Formula & System & Method & Remark & Result \\
\hline
a-Si$_{3}$N$_{4}$ with an areal density of 4.3 per nm² for NH$_{2}$ and 4.3 per nm² for NH & reaction N-H* + Si2Cl6 → N-Si(SiCl3)Cl2* + HCl, 1.16 nm² cell & r2SCAN+rVV10 & this method missed its lab check on barriers; its edge-sharing tetrahedra may be unusually reactive; one patch of a glass that a learned potential made; the slab has a lower form & transition-state energy (relative to the separated reactants) -0.54 eV \\
amorphous SiO2 with 4.1 OH per nm² & reaction [C2H3O2]* + Ru(chd)(CO)3 → [C2H3O2]Ru(chd)(CO)2* + CO (Ru(chd)(CO)3 = tricarbonyl(1,3-cyclohexadiene)ruthenium) at a full inhibitor layer of acetic acid (bound by AcOH + OH* → C2H3O2* + H2O; 3.4 per nm²), less one molecule per cell,, 1.45 nm² cell & r2SCAN+rVV10 & not checked against measurements; from a constrained structure, not a true saddle; one patch of a glass that a learned potential made; the slab has a lower form & transition-state energy (relative to the separated reactants) 1.08 eV; activation barrier (from the adsorbed state) 1.78 eV \\